Relaxed structures from a DFT study of Fe on Al's site at the 1/2⟨110⟩ 60° dislocation in Al (Fm-3m)

They can include metastable forms and reference structures, such as a clean host or a free molecule. Learned potentials proposed many of the starting structures, and made any amorphous part.

The defect in the dipole's cell (Al629Fe), relaxed in PBEsol with the first 423 atoms held:
630
Lattice="43.3893 0 -0.7098 1.2841 27.7781 0.7352 0 0 8.5178" pbc="T T T"
Al 20.826 1.059 -0.305
Al 42.283 10.453 -0.291
Al 39.009 12.646 -0.262
Al 27.617 3.15 -0.191
Al 22.583 3.271 -0.233
Al 24.313 5.518 -0.17
Al 40.767 8.048 -0.192
Al 37.442 10.248 -0.186
Al 36.067 0.99 -0.058
Al 32.639 3.179 -0.118
Al 37.671 3.33 -0.068
Al 29.294 5.449 -0.14
Al 34.268 5.519 -0.109
Al 39.254 5.678 -0.104
Al 26.018 7.792 -0.125
Al 30.944 7.769 -0.119
Al 21.109 7.94 -0.125
Al 35.867 7.873 -0.133
Al 41.154 1.187 -0.003
Al 42.734 3.523 -0.03
Al 2.209 8.272 0.344
Al 3.698 10.674 0.251
Al 0.896 5.864 0.652
Al 2.873 1.386 0.794
Al 4.491 3.717 0.83
Al 44.328 24.488 0.819
Al 40.845 26.63 0.753
Al 41.233 19.77 0.943
Al 42.745 22.14 0.854
Al 8.019 1.49 0.991
Al 42.991 15.171 1.014
Al 18.273 1.177 1.109
Al 13.153 1.408 1.09
Al 9.747 3.768 1.118
Al 6.125 5.994 1.135
Al 41.42 12.756 1.096
Al 25.104 3.194 1.203
Al 20.053 3.373 1.179
Al 14.944 3.61 1.175
Al 21.814 5.596 1.242
Al 43.195 8.152 1.166
Al 39.868 10.345 1.187
Al 30.129 3.143 1.265
Al 35.153 3.246 1.332
Al 26.805 5.466 1.262
Al 31.78 5.468 1.298
Al 36.758 5.592 1.316
Al 16.768 5.804 1.251
Al 41.759 5.77 1.322
Al 11.492 6.012 1.274
Al 28.48 7.762 1.299
Al 33.406 7.808 1.298
Al 23.559 7.853 1.292
Al 18.676 8.045 1.302
Al 38.322 7.954 1.264
Al 13.914 8.303 1.338
Al 38.609 1.086 1.392
Al 40.196 3.424 1.367
Al 9.278 8.399 1.398
Al 20.391 10.314 1.353
Al 15.6 10.571 1.396
Al 17.28 12.84 1.433
Al 10.841 10.766 1.463
Al 12.485 13.056 1.479
Al 14.131 15.335 1.505
Al 9.285 15.421 1.545
Al 15.8 17.611 1.541
Al 2.543 26.828 1.519
Al 4.59 8.361 1.597
Al 6.091 10.733 1.584
Al 7.673 13.087 1.55
Al 4.438 15.35 1.617
Al 1.169 17.57 1.647
Al 6.042 17.709 1.586
Al 10.927 17.733 1.557
Al 2.744 19.945 1.594
Al 17.502 19.881 1.586
Al 12.593 20.028 1.586
Al 7.667 20.05 1.58
Al 4.342 22.299 1.57
Al 14.298 22.302 1.631
Al 9.317 22.37 1.6
Al 5.97 24.639 1.578
Al 7.621 26.969 1.622
Al 2.851 12.971 1.67
Al 16.026 24.549 1.694
Al 10.992 24.67 1.651
Al 12.698 26.944 1.728
Al 1.298 10.569 1.763
Al 17.784 26.762 1.766
Al 1.9 3.621 2.147
Al 38.295 26.529 2.14
Al 0.314 1.288 2.159
Al 3.465 5.945 2.217
Al 41.802 24.394 2.223
Al 43.389 26.731 2.198
Al 5.437 1.463 2.298
Al 43.678 19.864 2.326
Al 7.12 3.751 2.441
Al 43.83 12.869 2.449
Al 42.132 17.473 2.403
Al 20.826 1.059 2.534
Al 15.714 1.298 2.523
Al 10.59 1.477 2.476
Al 42.283 10.453 2.548
Al 40.58 15.061 2.495
Al 27.617 3.15 2.649
Al 22.583 3.271 2.606
Al 17.508 3.488 2.596
Al 12.357 3.721 2.583
Al 40.767 8.048 2.648
Al 39.009 12.646 2.577
Al 32.639 3.179 2.722
Al 29.294 5.449 2.7
Al 24.312 5.518 2.669
Al 34.268 5.519 2.73
Al 19.304 5.694 2.663
Al 39.254 5.678 2.736
Al 14.176 5.92 2.684
Al 8.78 6.023 2.666
Al 26.018 7.792 2.714
Al 30.943 7.769 2.72
Al 21.109 7.94 2.714
Al 35.867 7.873 2.706
Al 16.274 8.166 2.736
Al 37.442 10.248 2.653
Al 36.067 0.99 2.781
Al 41.154 1.187 2.837
Al 37.671 3.33 2.771
Al 42.734 3.523 2.809
Al 11.592 8.408 2.785
Al 17.988 10.436 2.791
Al 13.221 10.698 2.846
Al 19.672 12.708 2.832
Al 6.946 8.365 2.88
Al 8.466 10.761 2.934
Al 14.886 12.964 2.875
Al 10.078 13.096 2.929
Al 16.541 15.235 2.907
Al 11.711 15.399 2.942
Al 5.264 13.044 3.023
Al 6.861 15.402 2.995
Al 3.602 17.651 3.031
Al 8.484 17.739 2.988
Al 13.367 17.689 2.969
Al 5.204 20.01 3.003
Al 15.051 19.967 3.008
Al 10.131 20.057 3.002
Al 1.852 22.226 2.984
Al 6.83 22.35 3.002
Al 11.806 22.353 3.037
Al 3.457 24.572 2.968
Al 8.481 24.676 3.034
Al 5.082 26.911 2.983
Al 3.698 10.674 3.091
Al 2.017 15.271 3.087
Al 16.796 22.224 3.058
Al 18.557 24.448 3.121
Al 13.506 24.626 3.097
Al 10.161 26.978 3.105
Al 2.209 8.272 3.184
Al 20.337 26.644 3.191
Al 15.237 26.868 3.173
Al 0.896 5.864 3.491
Al 2.873 1.386 3.633
Al 40.845 26.63 3.592
Al 4.491 3.717 3.669
Al 42.745 22.14 3.694
Al 44.328 24.488 3.658
Al 8.019 1.49 3.83
Al 41.233 19.77 3.782
Al 18.273 1.177 3.948
Al 13.153 1.408 3.929
Al 41.42 12.756 3.935
Al 42.991 15.171 3.853
Al 25.104 3.194 4.042
Al 20.053 3.373 4.018
Al 14.944 3.61 4.014
Al 9.747 3.768 3.958
Al 6.125 5.994 3.974
Al 43.195 8.152 4.005
Al 39.868 10.345 4.027
Al 30.129 3.143 4.105
Al 26.805 5.466 4.102
Al 31.78 5.468 4.137
Al 21.814 5.596 4.082
Al 16.768 5.804 4.09
Al 11.492 6.012 4.114
Al 28.48 7.762 4.138
Al 33.406 7.808 4.137
Al 23.559 7.853 4.131
Al 18.676 8.045 4.142
Al 38.322 7.954 4.104
Al 38.609 1.086 4.231
Al 35.153 3.246 4.171
Al 40.196 3.424 4.206
Al 36.758 5.592 4.155
Al 41.759 5.77 4.161
Al 13.914 8.303 4.177
Al 9.278 8.399 4.238
Al 20.391 10.314 4.192
Al 15.6 10.571 4.235
Al 10.841 10.766 4.302
Al 17.28 12.84 4.272
Al 12.485 13.056 4.318
Al 14.131 15.335 4.344
Al 4.59 8.361 4.436
Al 6.091 10.733 4.423
Al 7.673 13.087 4.389
Al 9.285 15.421 4.384
Al 15.8 17.611 4.38
Al 6.042 17.709 4.425
Al 10.927 17.733 4.397
Al 2.744 19.945 4.433
Al 17.502 19.881 4.426
Al 12.593 20.028 4.425
Al 7.667 20.05 4.419
Al 4.342 22.299 4.409
Al 9.317 22.37 4.44
Al 5.97 24.639 4.417
Al 2.543 26.828 4.358
Al 2.851 12.971 4.509
Al 4.438 15.35 4.456
Al 1.169 17.57 4.487
Al 14.298 22.302 4.47
Al 16.026 24.549 4.533
Al 10.992 24.67 4.49
Al 7.621 26.969 4.461
Al 1.298 10.569 4.602
Al 17.784 26.762 4.605
Al 12.698 26.944 4.567
Al 0.314 1.288 4.998
Al 1.9 3.621 4.986
Al 38.295 26.529 4.98
Al 43.389 26.731 5.037
Al 5.437 1.463 5.137
Al 3.465 5.945 5.056
Al 41.802 24.394 5.062
Al 42.132 17.473 5.243
Al 43.678 19.864 5.165
Al 10.59 1.477 5.316
Al 7.12 3.751 5.281
Al 43.83 12.869 5.289
Al 40.58 15.061 5.334
Al 20.826 1.059 5.374
Al 15.714 1.298 5.362
Al 22.583 3.271 5.445
Al 17.508 3.488 5.436
Al 12.357 3.721 5.422
Al 42.283 10.453 5.387
Al 39.009 12.646 5.417
Al 27.617 3.15 5.488
Al 29.294 5.449 5.539
Al 24.312 5.518 5.508
Al 19.304 5.694 5.502
Al 14.176 5.92 5.523
Al 8.78 6.023 5.506
Al 35.867 7.873 5.545
Al 40.767 8.048 5.487
Al 37.442 10.248 5.493
Al 36.067 0.99 5.62
Al 32.639 3.179 5.561
Al 37.671 3.33 5.61
Al 42.734 3.523 5.648
Al 34.268 5.519 5.57
Al 39.254 5.678 5.575
Al 26.018 7.792 5.553
Al 30.944 7.769 5.56
Al 21.109 7.94 5.553
Al 16.274 8.166 5.576
Al 11.592 8.408 5.624
Al 17.988 10.436 5.63
Al 41.154 1.187 5.676
Al 6.946 8.365 5.72
Al 13.221 10.698 5.685
Al 19.672 12.708 5.671
Al 14.886 12.964 5.714
Al 16.541 15.235 5.746
Al 8.466 10.761 5.773
Al 10.078 13.096 5.768
Al 6.861 15.402 5.835
Al 11.711 15.399 5.781
Al 8.484 17.739 5.827
Al 13.367 17.689 5.809
Al 5.204 20.01 5.842
Al 15.051 19.967 5.847
Al 10.131 20.057 5.841
Al 1.852 22.226 5.823
Al 6.83 22.35 5.841
Al 3.457 24.572 5.807
Al 5.082 26.911 5.823
Al 3.698 10.674 5.93
Al 5.264 13.044 5.863
Al 2.017 15.271 5.926
Al 3.602 17.651 5.871
Al 16.796 22.224 5.897
Al 11.806 22.353 5.877
Al 13.506 24.626 5.936
Al 8.481 24.676 5.873
Al 10.161 26.978 5.945
Al 2.209 8.272 6.023
Al 18.557 24.448 5.96
Al 20.337 26.644 6.031
Al 15.237 26.868 6.012
Al 0.896 5.864 6.33
Al 40.845 26.63 6.432
Al 2.873 1.386 6.472
Al 4.491 3.717 6.508
Al 42.745 22.14 6.533
Al 44.328 24.488 6.497
Al 41.233 19.77 6.622
Al 8.019 1.49 6.669
Al 42.991 15.171 6.692
Al 18.273 1.177 6.787
Al 13.153 1.408 6.769
Al 9.747 3.768 6.797
Al 6.125 5.994 6.814
Al 43.195 8.152 6.845
Al 41.42 12.756 6.775
Al 30.129 3.143 6.944
Al 25.104 3.194 6.882
Al 20.053 3.373 6.858
Al 14.944 3.61 6.853
Al 26.805 5.466 6.941
Al 21.814 5.596 6.921
Al 16.768 5.804 6.929
Al 38.322 7.954 6.943
Al 39.868 10.345 6.866
Al 35.153 3.246 7.01
Al 40.196 3.424 7.046
Al 31.78 5.468 6.976
Al 36.758 5.592 6.995
Al 41.759 5.77 7
Al 11.493 6.012 6.953
Al 28.48 7.762 6.977
Al 33.406 7.808 6.976
Al 23.559 7.853 6.971
Al 18.676 8.045 6.981
Al 13.914 8.303 7.016
Al 20.391 10.314 7.032
Al 38.609 1.086 7.071
Al 9.278 8.399 7.077
Al 15.6 10.571 7.074
Al 10.841 10.766 7.142
Al 17.28 12.84 7.112
Al 7.673 13.087 7.228
Al 12.485 13.056 7.157
Al 14.131 15.335 7.183
Al 9.285 15.421 7.223
Al 15.8 17.611 7.219
Al 10.927 17.733 7.236
Al 4.342 22.299 7.248
Al 2.543 26.828 7.197
Al 4.59 8.361 7.275
Al 6.091 10.733 7.262
Al 2.851 12.971 7.348
Al 4.438 15.35 7.295
Al 1.169 17.57 7.326
Al 6.042 17.709 7.265
Al 2.744 19.945 7.273
Al 17.502 19.881 7.265
Al 12.593 20.028 7.264
Al 7.667 20.05 7.258
Al 14.298 22.302 7.31
Al 9.317 22.37 7.279
Al 5.97 24.639 7.256
Al 10.992 24.67 7.33
Al 7.621 26.969 7.301
Al 1.298 10.569 7.442
Al 16.026 24.549 7.372
Al 17.784 26.762 7.445
Al 12.698 26.944 7.406
Al 0.314 1.288 7.838
Al 1.9 3.621 7.826
Al 38.295 26.529 7.819
Al 3.465 5.945 7.895
Al 41.802 24.394 7.901
Al 43.389 26.731 7.876
Al 5.437 1.463 7.977
Al 43.678 19.864 8.005
Al 7.12 3.751 8.12
Al 43.83 12.869 8.128
Al 42.132 17.473 8.082
Al 15.714 1.298 8.202
Al 10.59 1.477 8.155
Al 40.58 15.061 8.174
Al 17.508 3.488 8.275
Al 12.357 3.721 8.262
Al 19.304 5.694 8.341
Al 8.78 6.023 8.345
Al 14.176 5.92 8.362
Al 16.274 8.166 8.415
Al 11.592 8.408 8.464
Al 17.988 10.436 8.47
Al 13.221 10.698 8.524
Al 19.672 12.708 8.511
Al 6.946 8.365 8.559
Al 8.466 10.761 8.613
Al 14.886 12.964 8.553
Al 10.078 13.096 8.607
Al 16.541 15.235 8.586
Al 11.711 15.399 8.621
Al 13.367 17.689 8.648
Al 3.457 24.572 8.647
Al 5.264 13.044 8.702
Al 6.861 15.402 8.674
Al 3.602 17.651 8.71
Al 8.484 17.739 8.667
Al 5.204 20.01 8.681
Al 15.051 19.967 8.687
Al 10.131 20.057 8.68
Al 1.852 22.226 8.663
Al 16.796 22.224 8.737
Al 6.83 22.35 8.681
Al 11.806 22.353 8.716
Al 8.481 24.676 8.713
Al 5.082 26.911 8.662
Al 2.017 15.271 8.766
Al 18.557 24.448 8.8
Al 13.506 24.626 8.776
Al 10.161 26.978 8.784
Al 20.337 26.644 8.87
Al 15.237 26.868 8.852
Al 25.917 0.871 -0.268
Al 30.974 0.824 -0.16
Al 34.18 12.46 -0.154
Al 27.685 10.09 -0.097
Al 32.571 10.101 -0.125
Al 22.813 10.221 -0.079
Al 29.331 12.417 -0.083
Al 30.962 14.739 -0.087
Al 24.491 12.514 -0.043
Al 26.153 14.803 -0.018
Al 26.835 21.869 0.189
Al 32.525 21.832 0.282
Al 28.787 23.946 0.326
Al 23.614 24.247 0.282
Al 25.439 26.434 0.361
Al 30.551 26.271 0.452
Al 34.107 24.087 0.666
Al 35.721 26.429 0.677
Al 37.706 21.956 0.825
Al 39.258 24.295 0.785
Al 39.719 17.369 1.043
Al 23.373 0.962 1.123
Al 38.179 14.951 1.142
Al 36.388 19.553 1.113
Al 28.448 0.829 1.189
Al 36.598 12.543 1.214
Al 34.942 17.13 1.21
Al 33.508 0.893 1.32
Al 25.245 10.144 1.33
Al 30.125 10.078 1.31
Al 35.009 10.165 1.27
Al 31.754 12.408 1.303
Al 33.375 14.754 1.276
Al 30.178 17.095 1.317
Al 31.611 19.469 1.328
Al 26.911 12.436 1.355
Al 22.078 12.607 1.394
Al 28.556 14.768 1.363
Al 23.749 14.899 1.426
Al 27.252 19.478 1.425
Al 18.948 15.117 1.47
Al 25.465 17.195 1.454
Al 20.65 17.396 1.51
Al 29.554 21.557 1.497
Al 22.4 19.669 1.56
Al 24.315 21.938 1.628
Al 19.291 22.12 1.639
Al 26.182 24.136 1.717
Al 21.082 24.337 1.704
Al 31.362 23.961 1.787
Al 28.009 26.32 1.816
Al 22.881 26.539 1.777
Al 33.117 26.303 2.008
Al 35.124 21.858 2.14
Al 36.688 24.193 2.166
Al 40.241 22.05 2.273
Al 38.801 19.67 2.424
Al 37.317 17.255 2.543
Al 25.92 0.868 2.572
Al 35.773 14.842 2.631
Al 30.977 0.828 2.679
Al 27.682 10.089 2.743
Al 32.569 10.108 2.715
Al 29.329 12.398 2.749
Al 34.175 12.464 2.687
Al 30.957 14.721 2.737
Al 32.517 17.086 2.698
Al 33.982 19.445 2.678
Al 22.812 10.218 2.76
Al 24.486 12.503 2.793
Al 26.138 14.777 2.819
Al 29.423 19.257 2.825
Al 21.348 15 2.87
Al 27.79 17.029 2.852
Al 23.055 17.289 2.906
Al 18.233 17.511 2.949
Al 24.82 19.573 2.944
Al 19.963 19.775 2.998
Al 26.968 21.802 3.006
Al 32.379 21.771 3.091
Al 21.8 22.017 3.053
Al 23.626 24.235 3.124
Al 28.8 23.985 3.166
Al 25.442 26.432 3.205
Al 30.556 26.287 3.29
Al 34.067 24.056 3.501
Al 35.708 26.417 3.516
Al 39.257 24.296 3.624
Al 37.705 21.956 3.663
Al 39.721 17.368 3.883
Al 36.377 19.553 3.949
Al 28.447 0.823 4.029
Al 23.372 0.964 3.962
Al 38.176 14.95 3.979
Al 34.91 17.143 4.043
Al 35.009 10.164 4.108
Al 31.753 12.418 4.143
Al 36.597 12.544 4.052
Al 33.358 14.778 4.113
Al 33.511 0.892 4.159
Al 25.243 10.137 4.171
Al 30.126 10.083 4.152
Al 26.904 12.426 4.196
Al 22.076 12.603 4.234
Al 28.55 14.704 4.212
Al 30.171 17.011 4.217
Al 23.745 14.89 4.269
Al 18.951 15.12 4.31
Al 25.426 17.17 4.299
Al 27.159 19.424 4.34
Al 31.662 19.422 4.26
Al 20.656 17.399 4.352
Al 22.413 19.671 4.402
Al 29.662 21.651 4.41
Al 24.349 21.923 4.458
Al 19.29 22.121 4.478
Al 26.204 24.117 4.544
Al 21.084 24.336 4.543
Al 31.386 23.982 4.629
Al 22.883 26.538 4.614
Al 28.012 26.309 4.663
Al 33.126 26.303 4.847
Al 35.126 21.862 4.981
Al 36.686 24.195 5.005
Al 40.239 22.048 5.111
Al 38.798 19.667 5.26
Al 25.919 0.868 5.413
Al 37.316 17.252 5.373
Al 30.976 0.826 5.518
Al 34.177 12.463 5.52
Al 35.77 14.842 5.468
Al 34.003 19.445 5.541
Al 27.683 10.087 5.583
Al 32.567 10.106 5.554
Al 22.812 10.219 5.6
Al 29.33 12.393 5.599
Al 24.485 12.503 5.638
Al 30.96 14.712 5.597
Al 32.516 17.088 5.582
Al 26.138 14.775 5.664
Al 21.35 15.001 5.711
Al 27.793 17.028 5.666
Al 23.059 17.292 5.755
Al 18.231 17.511 5.789
Al 29.407 19.286 5.779
Al 24.825 19.577 5.821
Al 19.963 19.775 5.836
Al 26.937 21.811 5.852
Al 32.371 21.767 5.945
Al 21.803 22.017 5.887
Al 28.809 23.954 6.019
Al 23.622 24.24 5.957
Al 25.442 26.435 6.036
Al 30.558 26.278 6.134
Al 34.051 24.043 6.348
Al 35.705 26.415 6.355
Al 37.713 21.956 6.497
Al 39.261 24.296 6.463
Al 39.719 17.369 6.72
Al 23.373 0.962 6.802
Al 38.178 14.951 6.819
Al 36.397 19.546 6.788
Al 28.448 0.827 6.87
Al 35.01 10.164 6.947
Al 36.598 12.543 6.891
Al 34.937 17.131 6.88
Al 33.505 0.888 6.998
Al 25.247 10.142 7.011
Al 30.125 10.076 6.993
Al 26.911 12.432 7.039
Al 31.754 12.404 6.987
Al 33.374 14.753 6.953
Al 22.079 12.607 7.074
Al 28.556 14.756 7.059
Al 23.752 14.901 7.11
Al 18.948 15.117 7.148
Al 30.175 17.086 7.111
Al 25.47 17.197 7.142
Al 20.651 17.397 7.193
Al 31.615 19.464 7.183
Al 22.403 19.67 7.243
Al 27.247 19.511 7.261
Al 29.538 21.533 7.326
Al 24.312 21.943 7.296
Al 19.291 22.121 7.317
Al 26.178 24.144 7.374
Al 21.081 24.338 7.381
Al 31.342 23.938 7.475
Al 28.016 26.31 7.5
Al 22.88 26.541 7.453
Al 33.112 26.295 7.682
Al 35.176 21.86 7.814
Al 36.695 24.2 7.842
Al 40.24 22.05 7.952
Al 38.804 19.67 8.101
Al 37.321 17.251 8.218
Al 35.782 14.837 8.309
Al 32.583 17.041 8.391
Al 34.012 19.435 8.367
Al 21.35 15.004 8.549
Al 27.849 17.157 8.518
Fe 29.448 19.209 8.527
Al 23.071 17.295 8.589
Al 18.229 17.51 8.627
Al 24.829 19.591 8.641
Al 19.958 19.774 8.677
Al 21.797 22.021 8.73
